DFT results

[r2SCAN meta-GGA] MgHf₄Zn [P4/mmm, no. 123]: abs. cross section per particle volume (small sphere in water, 400–700 nm) = 13 μm²/μm³, abs. cross section per particle volume (small sphere in water, 700–1350 nm) = 4.3 μm²/μm³
[r2SCAN meta-GGA] Mg₅Ag₄In [P4/mmm, no. 123]: abs. cross section per particle volume (small sphere in water, 400–700 nm) = 9.6 μm²/μm³, abs. cross section per particle volume (small sphere in water, 700–1350 nm) = 1.9 μm²/μm³
[r2SCAN meta-GGA] CaCoPN [P4/nmm, no. 129]: abs. cross section per particle volume (small sphere in water, 400–700 nm) = 10 μm²/μm³, abs. cross section per particle volume (small sphere in water, 700–1350 nm) = 10 μm²/μm³
[r2SCAN meta-GGA] Rh₄Pd₂Sn₂B [I4/mmm, no. 139]: abs. cross section per particle volume (small sphere in water, 400–700 nm) = 14 μm²/μm³, abs. cross section per particle volume (small sphere in water, 700–1350 nm) = 2.8 μm²/μm³
[r2SCAN meta-GGA] Ba₂AgIn [P4/mmm, no. 123]: abs. cross section per particle volume (small sphere in water, 400–700 nm) = 31 μm²/μm³, abs. cross section per particle volume (small sphere in water, 700–1350 nm) = 8.0 μm²/μm³
[r2SCAN meta-GGA] CaRuIrAs₂ [I-4m2, no. 119]: abs. cross section per particle volume (small sphere in water, 400–700 nm) = 18 μm²/μm³, abs. cross section per particle volume (small sphere in water, 700–1350 nm) = 5.8 μm²/μm³
[r2SCAN meta-GGA] La₂Rh₅Ga₄ [Fmmm, no. 69]: abs. cross section per particle volume (small sphere in water, 400–700 nm) = 19 μm²/μm³, abs. cross section per particle volume (small sphere in water, 700–1350 nm) = 4.5 μm²/μm³
[r2SCAN meta-GGA] Hf₃Zr₂In [Cmmm, no. 65]: abs. cross section per particle volume (small sphere in water, 400–700 nm) = 15 μm²/μm³, abs. cross section per particle volume (small sphere in water, 700–1350 nm) = 4.5 μm²/μm³